Simulation summary

[r2SCAN meta-GGA] β-Ga2O3, S at the O position neighboring Li at the Ga position, charge +2, at a 6-fold site of Ga and a 4-fold site of O, C1 but nearly Cs symmetry, local vibrational mode: the highest of 2 (remark: its lab check passed, but had no case like this): vibrational isotope shift Δν in the harmonic approximation with the defect's S changed from ³²S to ³⁴S = -6.4 cm^-1
[PBE0-D3(BJ) on r2SCAN+rVV10 geometries] amorphous-phase InGaZnO4, reaction In-O + NH3 → In-NH2 + H-O of one molecule with one In-O bond, at one 2.09 Å bond picked for a low transition state, with the attacked In bonded to 5 O, and the leaving O to 1 Zn and 2 In at angles of 93° and 132° to the bond (remark: barely checked against measurements; a learned potential made the glass; other bonds change too; probably about 0.2 eV too low, to judge by coupled cluster on molecules; the search is unsure in glasses with a metal; a higher saddle may lie on the way): ETS − E(lowest state of the molecule beside the bond) = 0.86 eV
[PBEsol ΔSCF on r2SCAN+rVV10 geometries] Cu(111) (clean surface), Cl atom (in Cl4W; bonded to W, and to Cu of the surface; one of 3 alike) of the adsorbed product of the step WCl5 → WCl4* + Cl*, coverage 1.14 per nm² (remark: its lab check passed, but had no case like this; may be in another magnetic state; the product may have lower forms): Cl 2p3/2 binding energy (referenced to the Fermi level, calibrated to one measured line) = 198.47 eV
[rev-vdW-DF2] reaction Ru(acac)3* → Ru(CH3C(O)CC(CH3)O)(acac)2* + H* on Al-terminated RuAl(100) precovered with 22.3 Ru per nm², 1.61 nm² cell, acac: acetylacetonate (remark: the search may have missed a lower arrangement of the layer): C-H separation at the saddle point for the dissociating bond = 1.54 Å, magnitude of the imaginary frequency at the transition state in the rigid-slab approximation = 1023 cm^-1, Bader charge on the adsorbate in the transition state (net) = -1.67 e, zero-point energy contribution to the forward activation barrier = -0.22 eV
[r2SCAN meta-GGA] excess oxygen atom in a-Mo36Si18N46, in one cell, at the highest saddle of the easiest endless path, with nearby atoms Si 1.61, Mo 1.89, N 2.22 Å away (remark: a learned potential made the glass): O imaginary frequency, lowest of 3 modes, frozen-host approximation = 111 cm^-1, intermediate of the three vibrational eigenfrequencies of the O atom in a static host = 486 cm^-1, wavenumber of the highest of three localised oxygen modes in a rigid host = 907 cm^-1
[harmonic transition-state theory on RPBE//rev-vdW-DF2] the reaction Ta(CH3)3Cl2* → Ta(CH3)2Cl2* + CH3* on Al-terminated Al3Ta(110) precovered with 17.2 Al per nm², 1.4 nm² cell (remark: may be too fast, as any rise to the separated fragments isn't counted; DFT didn't follow the whole path): log₁₀ of the surface reaction probability per collision from the gas phase at 300 °C = -17.9
[PBEsol on HSE06 geometries] alpha-Al2O3 (R-3c), Ge on Al's site next to interstitial O, charge 0, spin 1/2, about C1 symmetry, nucleus: O with 3 Al at 1.83 to 2.03 Å and 1 Ge at 1.88 Å, 3.89 Å from the atom with the most spin (remark: this charge is never the stable one): ¹⁷O Fermi contact term = -24.3 MHz, ¹⁷O anisotropic HFCC A_aniso (A∥ = A_iso + 2A_aniso) = -7.30 MHz, site spin magnetisation (Voronoi-cell integration) = 0.041 electrons
[binary-encounter-Bethe (BEB) theory on G0W0 levels//ωB97X-D3(BJ)] gaseous SiF(OMe), name: fluoro(methoxo)silicon (remark: not checked against measurements): electron-impact TICS at 100 eV = 8.57 Å², electron-impact TICS at 200 eV = 7.11 Å², electron-impact TICS at 500 eV = 4.33 Å², electron-impact TICS at 1000 eV = 2.67 Å²
[HSE06 hybrid DFT] 4H-SiC, Mg at the Si position neighboring Cl at the C position, 4H polytype, charge 0, spin 1/2, on the hexagonal site of C and the quasi-cubic site of Si, about C1 symmetry, nucleus: Si with 4 C at 1.88 to 1.89 Å and 1 Si at 2.61 Å, 2.61 Å from the atom with the most spin: site spin magnetisation (Voronoi-cell integration) = 0.057 electrons, s-projected spin magnetization within the atom's PAW sphere = 0.003 electrons, net p-electron spin within the atom's projector augmented-wave sphere = 0.003 electrons, Nd↑ − Nd↓ in the atom's PAW sphere = 0.014 electrons
[PBEsol on HSE06 geometries] wurtzite AlN (P63mc), O on N's site next to Zr on Al's site, charge 0, spin 1, about Cs symmetry, nucleus: Al with 1 O at 1.82 Å and 3 N at 1.85 to 1.88 Å, 3.21 Å from the atom with the most spin, mean of 2 alike (remark: the ground state is unsure; the isotropic part lacks core polarization): a_iso(²⁷Al) = 6.42 MHz, ²⁷Al dipolar hyperfine coupling b (A∥ = a_iso + 2b) = 0.47 MHz
[DFT (PBEsol)] cubic InAs (F-43m, No. 216), in uniaxial strain normal to (100), lateral lattice held: true stress σ at a tensile strain of 1.2% = 0.93 GPa, true stress σ at a tensile strain of 3% = 2.28 GPa, true stress σ at a tensile strain of 6% = 4.38 GPa, true stress σ at a tensile strain of 9% = 6.29 GPa, true stress σ at a tensile strain of 12% = 8.01 GPa, true stress σ at a tensile strain of 15% = 9.54 GPa
[ωB97M-V/SMD//B3LYP-D4] HF2⁻-induced splitting of TaO(OH)2-OTaO(OH)2 (Ta2O5 model cluster) at its Ta–O bond under aqueous conditions, 2 further explicit waters, etchant at 1 mol/L, a path on which the metal first binds the new group (remark: this method missed its lab check; includes the metal's uptake of water; the metal may hold too few waters; forms with a further bridge, which can be much lower, were left out): Gibbs energy change ΔG for forming the prereaction complex from the separated reactants at 25 °C = -41.6 kJ/mol, G(first intermediate) − G(separated reactants) at 25 °C (intermediate with the bond intact and a new non-water group on the metal) = -101.4 kJ/mol, Gibbs free energy change ΔG on going from the separated reactants to the second TS (Ta–F bond formation) at 25 °C = -91.2 kJ/mol, relative free energy of the bond-intact second intermediate bearing a new non-aqua ligand on the metal (25 °C, sum of isolated reactants set to zero) = -154.6 kJ/mol, free energy at 25 °C of the third activated complex (cleavage of the Ta-O bond) with the separated reactants taken as zero = -84.7 kJ/mol, Gibbs free energy of the product complex relative to the separated reactants at 25 °C = -106.4 kJ/mol